crystal & symmetry & system & observed & theory & remark & work function φ [eV] \\
\hline
La$_{2}$Sc & - & (110)-oriented slab, ~10 Å thick & - & HISS & - & 2.78 \\
(100)-oriented tetragonal Y$_{2}$Zn$_{2}$Al surface & P4/mbm & thickness t = 10.4 Å & - & WC & - & 2.31 \\
(110)-oriented tetragonal PtSi surface & I4/mcm & thickness t = 11.6 Å & PtSi (Pnma): work function = 4.97 eV & AM05 & - & 4.11 \\
(100)-oriented orthorhombic PdAu$_{2}$Al$_{6}$ surface & Immm & thickness t = 4.2 Å & - & DFT (r2SCAN) & - & 4.65 \\
(001)-oriented orthorhombic MgNb$_{2}$S$_{4}$ surface & Pnnm & thickness t = 8.4 Å & - & DFT-PBEsol & - & 4.16 \\
Sr$_{2}$RhGa$_{6}$ & - & (10$\bar{1}$0)-oriented slab, slab thickness of about 10 Å, indexed in the ordered cell, Ga atoms nearest the surface replaced with In & - & DFT (r2SCAN) & - & 2.92 \\
(100)-oriented orthorhombic InAlAsSb surface & Pmmn & thickness t = 17.5 Å & - & hybrid DFT (HSE06) & - & 4.13 \\
LaSn & - & (001) film, about 13 Å thick, with Ba for the outermost La & - & DFT (r2SCAN) & - & 2.41 \\
(110)-oriented orthorhombic Ag$_{2}$In$_{3}$Bi surface & Fmm2 & thickness t = 9.9 Å & - & DFT-PBEsol & - & 4.10 \\
(001)-oriented monoclinic Zr$_{5}$S$_{2}$ surface & C2/c & thickness t = 15.9 Å & - & DFT-PBEsol & - & 3.54 \\
LaYAuZn & P4mm & (110) surface, 10.2 Å film & - & DFT-PBEsol & - & 3.20 \\
NbPd$_{2}$ & - & (110)-oriented slab, thickness ~9 Å, Ti replacing the outermost Nb atoms & - & HSE12s & - & 4.29 \\
(100)-oriented monoclinic HfZr$_{5}$N$_{5}$ surface & C2/m & thickness t = 9.6 Å & - & hybrid DFT (HSE06) & - & 2.89 \\
(100)-oriented tetragonal LaNiRuGe$_{2}$ surface & I$\bar{4}$m2 & thickness t = 8.1 Å & - & r2SCAN+rVV10 & doubtful: the cells may differ in a second way, such as a distortion that only some of them made, so their differences needn't come from the stated change & 4.08 \\
Ir2CoAl & - & (11-20) film, about 8 Å thick, with Cu for the outermost Al & - & DFT-PBEsol & - & 4.89 \\
Ca2Rh2Zn & C2/c & (100) surface, 14.1 Å film & - & DFT-PBEsol & - & 3.13 \\
(11$\bar{2}$0)-oriented hexagonal Ti$_{2}$Ge surface & P6$_{3}$/mmc & thickness t = 13.4 Å & - & HISS+SOC & - & 4.36 \\
Y$_{2}$Ni$_{2}$Sn & - & (100)-oriented slab, slab thickness of about 7 Å, indexed in the ordered cell, Ni atoms nearest the surface replaced with Ir & - & DFT-PBEsol & - & 3.17 \\
Au$_{5}$Ag & - & (10$\bar{1}$0)-oriented slab, ~9 Å slab cut parallel to {11-20} of the hexagonal parent structure, with Ni occupying the outermost Au sites & - & hybrid DFT (HSE06) & doubtful & 4.29 \\
MgLa2Al & Fm-3m & (110) surface, 8.1 Å film & - & HSE12s & - & 3.34 \\
Mg$_{4}$PdAl & - & (100)-oriented slab, ~10 Å thick & - & hybrid DFT (HSE06) & - & 3.53 \\
(100)-oriented orthorhombic NbSiC$_{2}$ surface & Pmn2$_{1}$ & thickness t = 4.8 Å & - & hybrid DFT (HSE06) & - & 4.37 \\
(010)-oriented rhombohedral HNiOCl surface & R3m & thickness t = 4.9 Å & - & DFT-PBEsol & - & 5.86 \\
Zr4FeAg & - & (110) film, about 9 Å thick & - & DFT (r2SCAN) & - & 3.20 \\